Calculated properties

Task: estimate the r2SCAN on r2SCAN+rVV10 geometries result for a surface Hf atom (bonded to 5 O and N, and to P of the adsorbate; 1.3 Å below the adsorbate-free surface's top heavy atom) beside intact adsorbed PH3 on aminated monoclinic HfO2(001), with 3.8 bridging NH2 and 3.8 bridging OH per nm² (coverage 0.95 per nm²) (remark: the surface is metastable, as it has a lower form).
Answer: ground-state Bader charge of Hf 2.57 e and Hf Bader charge (core-hole state, incl. hole charge) 2.68 e

Task: estimate the r²SCAN result for hafnium diffusion by exchange with a vacancy in Mo$_2$C (space group Pbcn, orthorhombic) (replacing molybdenum, paired with a molybdenum vacancy, with a < c < b).
Answer: Bader charge of Hf in the lowest-energy configuration 1.63 e, Hf magnetic moment in the lowest-energy configuration 0 μ_B, defect-induced volume change upon relaxation, lowest-energy state 0.0 Å^3 and closest Hf-C contact in the lowest-energy structure 2.19 Å

Q: What does r2SCAN on r2SCAN+rVV10 geometries give for a Hf atom (in C11H24HfN3, which has no bond to the surface; bonded to 3 N and 5 C) of reacted HfCp(NMe2)3 (turned into C11H24HfN3 (with H from the slab, with no bond to the surface)) on O-terminated TiN(111) (1 ML of O on the sites of the next N layer, with H on one third of the O atoms) (adsorbate coverage of 0.62 per nm²) (remark: an idealized termination; other products may be lower; a charge-transfer final state, so the main line may lie higher)?
A: The Hf Bader charge (core-hole state, incl. hole charge) is 2.04 e and the number of electrons gained by the adsorbate on core-hole formation from Bader analysis, which overestimates the charge transfer is 1.00.

Q: What does r2SCAN on r2SCAN+rVV10 geometries give for a Hf atom (in C9H17HfN2; bonded to 2 N and 5 C, and to Ge of the surface) of reacted HfCp(NMe2)3 (split into C9H17HfN2 (on Ge) and C2H6N (on Si)) on bare Si0.5Ge0.5(100), with buckled dimers (p(2×2)) (coverage 0.82 per nm²) (remark: one random arrangement of the alloy; other products may be lower)?
A: The ground-state Bader charge of Hf is 2.10 e, the Hf Bader charge (core-hole state, incl. hole charge) is 1.92 e and the number of electrons gained by the adsorbate on core-hole formation from Bader analysis, which overestimates the charge transfer is 0.46.

Q: What does r2SCAN on r2SCAN+rVV10 geometries give for a Hf atom (in C12H30HfN3; bonded to 3 N, and to 2 O of the surface) of reacted Hf(NEt2)4 (split into C12H30HfN3 (on O) and C4H10N (on Mo)) on Mo(110), with half a layer of O in threefold hollows (2×1) (coverage 0.55 per nm²) (remark: other products may be lower)?
A: The ground-state Bader charge of Hf is 2.37 e, the Hf Bader charge (core-hole state, incl. hole charge) is 2.32 e and the number of electrons gained by the adsorbate on core-hole formation from Bader analysis, which overestimates the charge transfer is 0.66.

Q: What does r²SCAN give for substitutional hafnium on the titanium site in Ti$_2$CN (space group I4$_1$/amd, tetragonal) (alloy with ordered site occupancies)?
A: The net Bader charge of hafnium is 2.11 e, the Hf magnetic moment is 0 μ_B, the trace of the relaxation volume tensor is 5.2 Å^3, the shortest hafnium-nitrogen distance is 2.18 Å and the shortest hafnium-carbon distance is 2.19 Å.

Q: What does r²SCAN give for an extra Hf atom in amorphous InGaZnO4 (charge +4, mean over cells' lowest sites) (remark: a learned potential made the glass)?
A: The Q$_B$(Hf) is 2.73 e and the total spin magnetic moment is 0.0 μ_B.

Q: What does r²SCAN give for Hf migration by the vacancy mechanism in IrAl (space group Pm-3m) (on Al's site, paired with a vacancy of Al)?
A: The net Bader charge of the Hf atom in the transition state is 1.81 e, the magnetic moment of Hf at the transition state is 0 μ_B, the saddle-point relaxation volume is 8.6 Å^3 and the d$_{min}$(Hf-Ir) at the TS is 2.46 Å.

Q: What does r²SCAN give for Hf migration by the vacancy mechanism in MoN (space group Pnma) (on Mo's site, paired with a vacancy of Mo, axes b < c < a) (remark: a structure wasn't relaxed in its final electronic state)?
A: The net Bader charge of the Hf atom in the transition state is 2.09 e, the magnetic moment of Hf at the transition state is 0 μ_B, the saddle-point relaxation volume is 2.4 Å^3, the d$_{min}$(Hf-N) at the TS is 2.16 Å and the d$_{min}$(Hf-Mo) at the TS is 2.78 Å.